Calculated properties

We ran PBE on CaCd₃In₄ in P4/mmm, tetragonal and found that its density is 6.79 g/cm³, its formation energy ΔEcp relative to the most competing phases is 32 meV per atom, its crystal binding energy relative to isolated atoms is 1.81 eV per atom and its N(EF) is 0.42 per eV per atom.
We ran r²SCAN on BaCu₂Zn₃ in P6/mmm, hexagonal and found that its density is 6.88 g/cm³, its formation energy ΔEcp relative to the most competing phases is 87 meV per atom, its crystal binding energy relative to isolated atoms is 2.48 eV per atom and its N(EF) is 0.53 per eV per atom.
When Na2PbSCl2 in I4/mmm is calculated with r²SCAN, the calculated band gap is 1.48 eV.
We ran r²SCAN on ordered Fe₃Sn₀.₅Ge₀.₅ in P4/mmm, tetragonal and found that its density is 8.30 g/cm³, its formation energy ΔEcp relative to the most competing phases is 68 meV per atom, its crystal binding energy relative to isolated atoms is 4.37 eV per atom and its N(EF) is 0.37 per eV per atom.
We ran r²SCAN on BaPtGeH in P3m1, trigonal and found that its V/N is 21.1 Å3/atom.
When Li2CN2 in R-3m is calculated with r²SCAN, the formation energy is -0.76 eV per atom.
We ran r²SCAN on Ba₄Hf₃PoO₁₂ in I4/m, tetragonal and found that its average electron effective mass is 0.57 m_0.
When Li2SiO3 in Cmc21 is calculated with r²SCAN, the electronic contribution to the dielectric constant is 2.56, the min ω_opt(Γ) is 210 cm-1, the maximum zone-center phonon frequency with LO-TO splitting is 1147 cm-1 and the average frequency of the IR-active modes is 416 cm-1.